Calculated properties

1. copper bismuthate (space group P4/ncc, tetragonal): DFT-HSE06 (remark: not the ground state) formation enthalpy -1.02 eV/atom
2. Rh-Cu-Ag compound Rh$_{4}$Cu$_{2}$Ag$_{3}$ (space group Immm, orthorhombic): DFT (LDA) formation enthalpy 0.24 eV/atom